{"formula": "Li4CoCuIn2", "sg": "R3m", "xc": "GGA-PBEsol", "magnetization M [Bohr magnetons per atom]": 0.03}